Calculated properties

Q: What does r2SCAN+U+rVV10 give for monoclinic Cu5Al5GeO12 [Pm]?
A: The bulk modulus is 131 GPa.

Q: What does r2SCAN+rVV10 give for rhombohedral V2W3O14 [R-3m]?
A: The formation energy is -2.29 eV/atom.